{"compound": "methylated amorphous SiO2 with 2.8 × 10¹⁴ Si-CH3/cm² and 1.4 × 10¹⁴ OH/cm² (SiOCH model)", "system": "reaction [C2H3O2]* + Ru(dmbd)(CO)3 → [C2H3O2]Ru(dmbd)(CO)2* + CO (Ru(dmbd)(CO)3 = tricarbonyl(2,3-dimethylbutadiene)ruthenium) at a full inhibitor layer of acetic acid (bound by AcOH + OH* → C2H3O2* + H2O; 0.7 per nm²), lateral cell area 1.45 nm², under 10 Pa of gas", "method": "transition-state theory on rev-vdW-DF2//r2SCAN+rVV10", "remark": "not checked against measurements; from a constrained structure, not a true saddle; one patch of a glass that a learned potential made; the slab may have a lower form; with estimated vibrations", "log10 of the rate constant from the adsorbed state in s⁻¹ at 250 °C": -5.6}
{"compound": "Zr3Al2", "space_group": "P42/mnm", "system": "cell and coordinates from the r²SCAN meta-GGA", "method": "LAK", "average Fermi velocity [×10⁵ m/s]": 2.51}
{"compound": "wurtzite Al0.75Sc0.25N with Ca on 2.08% of the cation sites and O on 2.08% of the anion sites", "system": "fully relaxed, single Al35Sc12CaN47O SQS, single domain", "method": "r²SCAN", "remark": "the same calculation in r2SCAN+rVV10 missed its lab check", "piezoelectric charge constant d33 [pm/V]": 15.0, "piezoelectric charge constant d31 [pm/V]": -5.6, "piezoelectric charge constant d15 [pm/V]": -2.8, "d33,f piezo coefficient of a clamped thin film (c-axis direction) [pm/V]": 9.18}
{"compound": "amorphous In-Zn mixed oxide with a molar In-to-Zn ratio of 2:1", "system": "In atom (bonded to 5 O; 3.60 Å from the defect) at an O vacancy holding two H (charge 0; as two H on metals; the missing O was bonded to 4 In; nearest metals In at 2.1 Å, In at 2.2 Å, In at 2.7 Å, In at 3.0 Å and In at 3.5 Å)", "method": "LAK on r2SCAN geometries", "remark": "such values missed their lab check, which had only other elements; a learned potential made the glass; the structure isn't a minimum in HSE06", "C_Q(¹¹⁵In) [MHz]": 356}
{"compound": "bare NiO(100)", "system": "etch step CH3Cl(g) → CH3 (on 1 Ni) + Cl (on 1 Ni) (CH3Cl breaking its C-Cl bond), 1.38 nm² cell", "method": "RPBE//r2SCAN+rVV10", "remark": "not checked against measurements; a structure isn't fully relaxed; its electronic state is in doubt; no Hubbard U", "E(TS) − E(adsorbed state) [eV]": 1.50, "transition state energy with respect to the separated reactants [eV]": 1.64, "Eb,rev [eV]": 1.40, "effective activation energy Ea,eff (largest uphill climb from any state to a later one) [eV]": 1.64}
{"compound": "a-InGaZnO4 (low density, 5.24 g/cc)", "system": "Ga atom (bonded to 4 O at 1.82 to 1.89 Å), undefected host, quenched structure no. 5", "method": "LAK on r2SCAN geometries", "remark": "such values missed their lab check; a learned potential made the glass", "⁷¹Ga quadrupole coupling constant (C_Q) [MHz]": 10.8}
{"compound": "gas-phase dissociative ionization e⁻ + AlCl2(OMe) → AlCl2 + OCH3⁺ (rearranged) + 2 e⁻", "method": "r2SCAN-D4//ωB97X-D3(BJ)", "remark": "not checked against measurements", "thermochemical threshold at 0 K [eV]": 11.97}
{"compound": "wurtzite-type AlN containing Si at 12.5% of cation sites and charge-balancing cation vacancies at 4.17% of cation sites", "system": "fully relaxed Al40Si6N48 supercell, one special quasi-random structure", "method": "r2SCAN+rVV10", "open-circuit longitudinal sound velocity along the c axis [km/s]": 10.94}
{"compound": "diamond cubic Si", "space_group": "Fd-3m", "system": "B on Si's site next to interstitial Li, charge 0, atom: B with 4 Si at 2.09 to 2.13 Å and 1 Li at 2.20 Å, part of the defect", "method": "PBEsol ΔSCF on r2SCAN geometries", "remark": "such values missed their lab check, which had only other elements; one k-point can split like atoms by about 0.3 eV", "ΔEB(B 1s) relative to B_Si (q = -1) [eV]": 0.61}
{"compound": "monoclinic zirconia", "space_group": "P21/c", "system": "complex formed by a Ge-for-Zr substitution and a N-for-O substitution, charge -1, on the O site with 4 Zr at 2.15 to 2.27 Å, atom: Ge with 3 O at 1.81 to 1.91 Å and 1 N at 1.87 Å, part of the defect", "method": "PBEsol ΔSCF on r2SCAN geometries", "remark": "such values missed their lab check", "ΔEB(Ge 2p) relative to Ge_Zr (q = 0) [eV]": -0.40}
{"compound": "Ga dangling bond (backed by three N) with added H near the interface of SiO2 on GaN(1-100)", "system": "0.6 Å deep in GaN, measured from interface 1", "method": "r²SCAN", "remark": "one site in one model; a lower structure may be missing; the passivant doesn't stay bonded at the defect; the defect moves or rebonds away from this site; not checked against measurements", "hydrogen binding energy (positive when bound, relative to the free atom) for a charge-conserving reaction at q = +1 [eV]": 1.85, "binding energy relative to an isolated H atom (positive if bound) with the Fermi level at the valence band maximum of GaN [eV]": 3.55, "BE w.r.t. free H atom (positive = bound, midgap EF in GaN) [eV]": 2.37}
{"compound": "the reaction CO2* → CO* + O* on Ru(0001) precovered with 5.9 O per nm²", "system": "1.02 nm² cell", "method": "r2SCAN+rVV10//rev-vdW-DF2", "remark": "not checked against measurements", "ΔEr (each adsorbed species calculated separately) [eV]": -0.82}